Simulation summary

Mg4SnSiO8 [F-43m, cubic] was studied in r²SCAN, where its static dielectric constant ε_0 equals 9.